Computed values

When the (20-21) surface of Fe2P-type Pt2Ge (P-62m) is calculated with DFT (r2SCAN), the surface energy is 1.2 J/m².

We ran DFT (r2SCAN) on HfZr2Mn9 (#156) and found that its volume is 16 Å³ per atom.

When FeZr23N12 (#25) is calculated with DFT (r2SCAN), the formation energy is -1.3 eV per atom.

When La2Ir3Al5 (#72) is calculated with DFT (r2SCAN), the theoretical band gap is 0.0 eV.

When the point defect Be_i in 14H-SiC is calculated with the study of a defect (r2SCAN, against HSE06's band edges), the defect's formation energy in mid-gap, under the growth that favours it is 1.82 eV and the interstitial's formation energy in mid-gap, from its element is 1.69 eV.

When the (010) MnWO4 surface (#13) is calculated with the study of adsorption in HSE06+D4 (starting from r2SCAN's structures), the adsorption energy of CO by HSE06+D4 is -0.42 eV, the adsorption energy of H2O by HSE06+D4 is -0.83 eV and the adsorption energy of CO less that of H2O by HSE06+D4 is 0.41 eV.

We ran DFT (r2SCAN) on the (301) surface of BiMg2VO6 (Pnma) and found that its surface energy is 0.8 J/m².

We ran DFT (r2SCAN) on the (112) YPtAl surface (#62) and found that its work function is 3.8 eV.

We ran r2SCAN+U on perovskite NdCrO3 and found that its formation energy is -3.2 eV per atom.

When the (010) Na4CuTeO6 surface (#13) is calculated with DFT (r2SCAN), the ionization energy is 3.4 eV.

We ran the study of doping limits (r2SCAN+rVV10, against HSE06's band edges) on Ba2GeSb4S10 (#135) and found that its n-type doping limit below the conduction-band bottom is 0.36 eV, its p-type doping limit above the valence-band top is 0.28 eV and its higher doping limit is 0.36 eV.

We ran r2SCAN+rVV10 on the (111) monoclinic perovskite BiScO3 surface and found that its semilocal electron affinity is 2.43 eV and its semilocal ionisation energy is 5.57 eV.

When the (11-20) wurtzite InN surface (#186) is calculated with r2SCAN+rVV10, the surface energy is 1.7 J/m².

When the (100) TiNb7Ga24 surface (#123) is calculated with DFT (r2SCAN), the surface energy is 1.6 J/m².

We ran DFT (r2SCAN) on Fe3GaSi2 (#191) and found that its shear modulus is 98 GPa and its Young's modulus is 241 GPa.

We ran DFT (r2SCAN) on the neutral point defect V_Ag in AgAsS (#62) (Ag-rich) and found that its formation energy is 0.1 eV.